Calculations on TiZrN2 (space group C2/m) with PBEsol yield a formation energy of -1.91 eV per atom.